At the r²SCAN+U level, MoNaRbF6 in P-31c, no. 163 shows a field gradient Vzz (Rb) of -3.11 ×10²¹ V/m², a field gradient's asymmetry (Rb) of 0.00, a quadrupole coupling size (Rb) of 10.0 MHz, a highest NQR line (Rb) of 5.01 MHz, a field gradient Vzz (Na) of 0.44 ×10²¹ V/m² and a field gradient's asymmetry (Na) of 0.00.
According to HSE06, C8H12CdN6O4S2 in P21/c, no. 14 has a calculated band gap of 4.02 eV.